First-principles data

| compound | symmetry | system | method | remark | substitution energy [eV] |
|---|---|---|---|---|---|
| 1T-TaS2 | - | Sn substituting for Ta, 1 in 18 | rVV10 | - | 2.41 |
| Al6As5Sb | #115 | Ge substituting for As (site 3 of 3), 1 in 20 | HSE06 hybrid DFT | doubtful: it includes the strain energy of another functional's geometry | 2.35 |
| tetragonal spinel CuRh2O4 | - | S substituting for O, 1 in 16 | DFT-LDA | doubtful: it includes the strain energy of another functional's geometry | 1.35 |
| HfSnPtS6 | #156 | Ti substituting for Sn, 1 in 4 | DFT-LDA | doubtful: it includes the strain energy of another functional's geometry | -2.13 |
| RbAlPH | #186 | Sn substituting for P, 1 in 18 | DFT-LDA | doubtful: it includes the strain energy of another functional's geometry | 2.56 |
| Ba2F5 | #72 | S substituting for F (site 2 of 3), 1 in 20 | r2SCAN+SOC | - | -2.78 |
| PdTl2F6 | #225 | In substituting for Tl, 1 in 8 | HSE06 hybrid DFT | doubtful: it includes the strain energy of another functional's geometry | 0.57 |
| CdHg2S2Se | #5 | Br substituting for Se, 1 in 4 | DFT-LDA | doubtful: it includes the strain energy of another functional's geometry | -0.39 |
| Ta2Ni9Al | #123 | Mo substituting for Ta, 1 in 8 | DFT (PBEsol) | - | 1.44 |
| HfTa2WSi2 | #42 | Al substituting for Si, 1 in 12 | r2SCAN+SOC | doubtful: it includes the strain energy of another functional's geometry | 1.04 |
| MgPb7Se8 | P-1 | In substituting for Pb (site 3 of 4), 1 in 14 | DFT (PBEsol) | - | 0.44 |
| La3GaO6 | Cmc21 | S substituting for O (site 1 of 4), 1 in 24 | MACE-MPA-0 (machine-learned potential) | - | 2.95 |
| Pb5Cd2Se2Te5 | Cm | Sb substituting for Te (site 2 of 5), 1 in 15 | MACE-MPA-0 (machine-learned potential) | - | 1.07 |
| ScS | #194 | W substituting for Sc, 1 in 18 | optB88-vdW | doubtful: it includes the strain energy of another functional's geometry | 4.25 |
| ordered Ga0.5Al0.5P0.5As0.5 | #25 | Zn substituting for Al, 1 in 8 | DFT (PBEsol) | doubtful | 1.13 |
| Y2ZrSb3 | #139 | Pb substituting for Sb (next to 2 Y and 4 Zr), 1 in 15 | DFT (PBEsol) | - | 0.95 |
| A15 Nb3Ge | Pm-3n | Sc substituting for Ge, 1 in 8 | SevenNet-l3i5 (machine-learned potential) | - | 1.69 |
| Cu3Au-type VPt3 | - | Al substituting for Pt, 1 in 24 | r2SCAN meta-GGA | - | -1.28 |
| ordered Ga0.125Al0.875Sb | #156 | Ti substituting for Al (site 3 of 7), 1 in 21 | HSE06 hybrid DFT | doubtful: it includes the strain energy of another functional's geometry | 1.11 |
| Cs5Hg19 | I4/m | Al substituting for Hg (4-fold site), 1 in 19 | r2SCAN+SOC | doubtful: it includes the strain energy of another functional's geometry | 0.85 |
| ScNiAl4 | #11 | Ga substituting for Al (4-fold site), 1 in 16 | SG4 | - | -0.02 |
| InGaS3 | #169 | Hf substituting for In, 1 in 6 | r2SCAN meta-GGA | - | -1.30 |
| Ba2LaRuO6 | R-3 | Y substituting for Ba, 1 in 6 | r2SCAN+D3(BJ) | not the ground state | -0.97 |
| PbSn2S3 | #164 | Ag substituting for Pb, 1 in 4 | mBEEF | doubtful: it includes the strain energy of another functional's geometry | 0.93 |
| MnPd11 | #71 | Ag substituting for Pd (site 2 of 5), 1 in 33 | r2SCAN meta-GGA | not the ground state | 0.08 |
| H6AsNO4 | I-42d | C substituting for N, 1 in 4 | DFT (PBEsol) | doubtful: the cell's symmetry or starting geometry may have kept it from a lower structure | 4.94 |
| ZrSnPtS6 | P3m1 | In substituting for Zr, 1 in 4 | r2SCAN+D3(BJ)-ATM | - | 4.76 |
| ordered Cd0.5Hg0.25Zn0.25Se | #38 | In substituting for Cd, 1 in 8 | HSE06 hybrid DFT | doubtful: it includes the strain energy of another functional's geometry | 1.00 |
| CaCo6As4 | #187 | Ni substituting for Co (11-fold site), 1 in 18 | r2SCAN meta-GGA | - | -0.27 |
| Pb4Sn3S6Se | #8 | Cd substituting for Pb (site 1 of 4), 1 in 12 | MACE-MPA-0 (machine-learned potential) | - | 0.20 |
| chalcopyrite AgAlS2 | I-42d | Cd substituting for Ag, 1 in 8 | HSE06 hybrid DFT | doubtful: it includes the strain energy of another functional's geometry | 1.36 |
| Sc2PbHfO6 | #146 | Cd substituting for Sc (site 2 of 2), 1 in 8 | TM | doubtful: it includes the strain energy of another functional's geometry | 7.29 |